With r2SCAN+rVV10, we obtain for orthorhombic LaYS$_{3}$ [No. 62] a density ρ of 4.29 g/cm3, an E$_{hull}$ (compound itself excluded from the hull) of 26 meV/atom and a cohesive energy of 6.04 eV atom⁻¹.
Calculations on orthorhombic MgHg$_{2}$ [No. 62] with DFT (r2SCAN) yield a density ρ of 10.77 g/cm3, an E$_{hull}$ (compound itself excluded from the hull) of 30 meV/atom, a cohesive energy of 1.00 eV atom⁻¹ and a density of states at the Fermi level of 0.35 per eV per atom.
Calculations on rhombohedral Cu$_{4}$AuSc$_{5}$O$_{10}$ [No. 166] with hybrid DFT (HSE06) yield a density ρ of 5.34 g/cm3 and an E$_{hull}$ (compound itself excluded from the hull) of 34 meV/atom.
With vdW-DF3-opt2, we obtain for SrHI [P4/nmm] a density ρ of 4.72 g/cm3 and an E$_{hull}$ (compound itself excluded from the hull) of -47 meV/atom. Experiment gives it a density of 4.43 g/cm³ (PbClF type, 298 K).